{"compound": "gas-phase dissociation Mo(MeCp)(CO) → Mo(MeCp) + CO", "method": "CCSD(T)//ωB97X-D3(BJ)", "remark": "not checked against measurements; some of this molecule's thresholds have a large triples correction; a ground state's spin is unsure", "0 K bond dissociation energy [eV]": 2.35}
{"compound": "CH₂CHCH₂ on Si-terminated MnP-type RhSi(011) (cell axes b < a < c) pre-covered with 10.1 Si/nm²", "system": "in-plane cell area 1.58 nm²", "method": "rev-vdW-DF2", "remark": "the surface itself rearranges; an adsorbed state may be short-lived; the search may have missed a lower arrangement of the layer", "net Bader charge of the adsorbate [e]": -1.87, "adsorption-induced work function shift Δφ [eV]": -0.26, "wavenumber of the stiffest harmonic adsorbate mode [cm-1]": 2940}
{"compound": "m-HfO₂", "system": "defect pair of an Y-on-Hf substitution and a Sc-on-Hf substitution (Y_Hf–Sc_Hf), charge -1, spin 1/2, about C1 symmetry, nucleus: O with 2 Hf at 2.02 to 2.04 Å and 1 Y at 2.29 Å, 2.7 Å from the atom with the most spin", "method": "PBEsol on HSE06 geometries", "remark": "this charge is never the stable one", "isotropic hyperfine parameter a for ¹⁷O [MHz]": -6.41, "¹⁷O anisotropic hfi parameter (A∥ − a)/2 [MHz]": -13.7, "¹⁷O quadrupolar coupling constant CQ [MHz]": 1.83, "net spin within the atom's Voronoi cell [electrons]": 0.089}
{"compound": "indium gallium oxide (amorphous, 1 In per 2 Ga)", "system": "Ga atom (bonded to 5 O; 3.68 Å from the defect) at an O vacancy holding one H (charge +1; as H on metal; the missing O was bonded to 1 In and 2 Ga; nearest metals Ga at 1.9 Å, In at 2.3 Å, Ga at 2.5 Å, Ga at 2.8 Å and Ga at 3.5 Å)", "method": "LAK on r2SCAN geometries", "remark": "such values missed their lab check; a learned potential made the glass; the sign means little, as η is near 1", "NQCC C_Q for Ga-71 [MHz]": -22.9}